We ran r²SCAN on HSE06 geometries on F on O's site next to Ta on Hf's site in HfZrO4 (Pc) (polar orthorhombic phase, Hf and Zr in alternate (001) planes, charge -1, spin 1/2, on the O site with 2 Hf and 2 Zr at a mean 2.19 Å, about C1 symmetry, nucleus: O with 1 Hf at 2.09 Å, 1 Ta at 2.09 Å and 1 Zr at 2.13 Å, 2.09 Å from the atom with the most spin) (remark: this charge is never the stable one; in a test radical the isotropic part was over 25% off the all-electron value) and found that its isotropic ¹⁷O hyperfine coupling a is -15.8 MHz and its axial ¹⁷O hyperfine coupling b (A∥ = a + 2b) is -5.99 MHz.

When Ge on Zr's site next to Ge on Zr's site in monoclinic ZrO2 (P21/c) (charge -1, spin 1/2, about C1 symmetry, nucleus: O with 1 Ge at 1.87 Å and 2 Zr at 2.09 to 2.11 Å, 1.87 Å from the atom with the most spin) is calculated with DD-PBE0 on HSE06 geometries (remark: this charge is never the stable one), the isotropic ¹⁷O hyperfine coupling a is -19.8 MHz, the axial ¹⁷O hyperfine coupling b (A∥ = a + 2b) is -9.98 MHz, the quadrupole coupling eQVzz/h of ¹⁷O is -3.00 MHz and the net spin on the atom (in its Voronoi cell) is 0.058 electrons.

When Si on Y's site next to Si on Y's site in cubic Y2O3 (Ia-3) (charge +1, spin 1/2, on the Y site with 6 O at a mean 2.28 Å and the Y site with 6 O at a mean 2.28 Å, about C1 symmetry, nucleus: O with 4 Y at 2.22 to 2.39 Å, 2.39 Å from the atom with the most spin) is calculated with DD-PBE0 on HSE06 geometries (remark: this charge is never the stable one), the isotropic ¹⁷O hyperfine coupling a is -17.4 MHz, the axial ¹⁷O hyperfine coupling b (A∥ = a + 2b) is -3.43 MHz, the quadrupole coupling eQVzz/h of ¹⁷O is -1.11 MHz and the net spin on the atom (in its Voronoi cell) is 0.061 electrons.

When a complex of substitutional niobium on the hafnium site and interstitial fluorine (Nb_{Hf}–F_{i}) in monoclinic hafnium dioxide (charge -1, spin 1/2, about C1 symmetry, nucleus: O with 1 Nb at 2.04 Å, 2 Hf at 2.09 to 2.15 Å and 1 F at 2.26 Å, 2.04 Å from the atom with the most spin) is calculated with DD-PBE0 on HSE06 geometries, the isotropic ¹⁷O hyperfine coupling a is 1.03 MHz, the axial ¹⁷O hyperfine coupling b (A∥ = a + 2b) is -4.30 MHz, the quadrupole coupling eQVzz/h of ¹⁷O is 3.37 MHz and the net spin on the atom (in its Voronoi cell) is 0.024 electrons.

We ran DD-PBE0 on HSE06 geometries on substitutional aluminum on the silicon site (AlSi) in zircon (ZrSiO4) (charge 0, spin 1/2, about Cs symmetry, nucleus: O with 1 Si at 1.63 Å and 2 Zr at 2.13 to 2.31 Å, 2.8 Å from the atom with the most spin, mean of 2 alike) (remark: a lower, rearranged state exists) and found that its isotropic ¹⁷O hyperfine coupling a is -4.85 MHz, its axial ¹⁷O hyperfine coupling b (A∥ = a + 2b) is -5.19 MHz, its quadrupole coupling eQVzz/h of ¹⁷O is 2.84 MHz and its net spin on the atom (in its Voronoi cell) is 0.027 electrons.

We ran HSE on a complex of the oxygen self-interstitial and the oxygen self-interstitial (O_{i}–O_{i}) in A-type lanthanum(III) oxide (charge -1, spin 1/2, about C1 symmetry, nucleus: O with 4 La at 2.34 to 2.42 Å and 1 O at 2.49 Å, 2.49 Å from the atom with the most spin) (remark: this charge is never the stable one) and found that its isotropic ¹⁷O hyperfine coupling a is -19.4 MHz, its axial ¹⁷O hyperfine coupling b (A∥ = a + 2b) is -16.3 MHz, its quadrupole coupling eQVzz/h of ¹⁷O is -0.61 MHz, its field-gradient asymmetry η is 0.32, its net spin on the atom (in its Voronoi cell) is 0.092 electrons and its net s spin on the atom (in its PAW sphere) is 0.003 electrons.

When a complex of substitutional aluminum on the magnesium site and substitutional titanium on the magnesium site (AlMg–TiMg) in magnesia (Fm-3m) (charge +1, spin 1, about C2v symmetry, nucleus: O with 6 Mg at 2.10 Å, 4.71 Å from the atom with the most spin, mean of 2 alike) is calculated with PBEsol on HSE06 geometries, the isotropic ¹⁷O hyperfine coupling a is -2.49 MHz, the axial ¹⁷O hyperfine coupling b (A∥ = a + 2b) is -0.12 MHz, the quadrupole coupling eQVzz/h of ¹⁷O is 0.12 MHz and the net spin on the atom (in its Voronoi cell) is 0.002 electrons.

We ran DD-PBE0 on HSE06 geometries on substitutional ruthenium on the germanium site (RuGe) in rutile germanium oxide (charge +1, spin 3/2, about D2h symmetry, nucleus: O with 2 Ge at 1.90 to 1.95 Å and 1 Ru at 1.91 Å, 1.91 Å from the atom with the most spin, mean of 4 alike) and found that its isotropic ¹⁷O hyperfine coupling a is -3.71 MHz, its axial ¹⁷O hyperfine coupling b (A∥ = a + 2b) is -6.29 MHz, its quadrupole coupling eQVzz/h of ¹⁷O is 6.35 MHz and its net spin on the atom (in its Voronoi cell) is 0.143 electrons.